Calculated properties

RPBE-D3//r2SCAN+rVV10 run on Ti(NMe2)4 adsorbed on fluorinated rutile TiO2(110), with 5.2 terminal F and 5.2 bridging F per nm², 0.87 intact molecules per nm² (remark: not checked against measurements; the gap nearly closes, so it's sensitive to the cell and method; depends on the slab's thickness; the surface is metastable, as it has a lower form; at best metastable, as a reacted form is lower in r2SCAN+rVV10) finished: binding energy to the surface (negative if bound) = -1.58 eV
PBEsol ΔSCF on r2SCAN+rVV10 geometries run on adsorbate-free Al (111) facet, surface Al atom (bonded to 9 Al, and to C of the adsorbate; 0.1 Å above the adsorbate-free surface's top heavy atom) beside the adsorbed product of the step W(CO)6 → W(CO)5* + CO*, surface coverage 0.91 nm⁻² (remark: its lab check passed, but had no case like this; the product may have lower forms) finished: Al 2p3/2 core-level binding energy relative to EF (calibrated against one experimental peak) = 72.91 eV, Al 2p3/2 CLS relative to the substrate component = 0.27 eV
harmonic transition-state theory on RPBE//rev-vdW-DF2 run on AlBrI2* → AlI2* + Br* on the Al-terminated D0₂₃ ZrAl3(110) surface finished: lg(k_fwd/s⁻¹) at 200 °C = 12.3, lg(k_fwd/s⁻¹) at 300 °C = 12.3, lg(k_fwd/s⁻¹) at 400 °C = 12.3, common logarithm of the rate constant of the back reaction in s⁻¹ per site, at 300 °C and unit coverages = 10.1, common logarithm of the reaction probability per molecule striking the surface from the gas at 300 °C = 0.0
rev-vdW-DF2 run on β-Si3N4(0001) with 6.0 NH2 and 6.0 NH per nm², band of the Si-N stretch of NH bonded to Hf and Si (mixed with the motion of the slab's own bonds; twist of NH2 bonded to Hf and Si; 2 modes per cell) at the reacting site before the step N-Hf(NH2)(NMe2)2* + NH3 → N-Hf(NH2)2(NMe2)* + HNMe2 (earlier: Hf(NMe2)4 binds at N-H and loses NMe2 as HNMe2, then NH3 replaces the grafted group's NMe2 with NH2, releasing HNMe2), 1.5 nm² cell (remark: not checked against measurements) finished: infrared intensity per cell for polarization perpendicular to the surface = 95 km/mol